* Fm-3m Ni(110) on F-43m GaSb(110): r2SCAN+rVV10 shortest distance across 2.40 Å, interface dipole -0.06 eV
* tetragonal TiAl3(101)/tetragonal HgCdTe2(001) [zincblende (100)] stack: r2SCAN+rVV10 shortest distance across 2.60 Å, interface dipole 0.10 eV
* bcc Mo(110)/tetragonal BaMoO4(001) stack: r2SCAN+rVV10 shortest distance across 2.05 Å, interface dipole 1.25 eV
* bcc K(100)/orthorhombic RuP2(101) stack: r2SCAN+rVV10 shortest distance across 2.98 Å, interface dipole -3.00 eV
* cubic HfRu(110)/perovskite GdGaO3(001) stack: r2SCAN+rVV10 shortest distance across 2.03 Å, interface dipole 0.81 eV
* cubic ScPd3(110)/hexagonal Si3N4(10-10) stack: r2SCAN+rVV10 shortest distance across 2.13 Å, interface dipole -1.21 eV
* tetragonal CrO2(100)/monoclinic Pb2O3(10-1) stack: r2SCAN+rVV10 shortest distance across 1.71 Å, interface dipole 1.22 eV
* hexagonal SrPd5(10-10)/orthorhombic CaZrO3(010) stack: r2SCAN+rVV10 shortest distance across 2.42 Å, interface dipole -0.09 eV